Computed values

| Crystal | Case | Functional | Remark | Cobalt 2p3/2 core-electron binding energy shift (ΔCEBE) from the same level in the substrate [eV] |
|---|---|---|---|---|
| bare CoSi2(111), ending in a Si-Co-Si trilayer | surface Co atom (bonded to H and 7 Si, and to C of the adsorbate; 0.4 Å below the adsorbate-free surface's top heavy atom) beside reacted InMe3 (split into CH3In (on Co and Si), CH3 (on Co and Si) and CH3 (on Si)), coverage 0.91 per nm² | PBEsol ΔSCF on r²SCAN+rVV10 geometries | its lab check passed, but had no case like this; other products may be lower | -0.14 |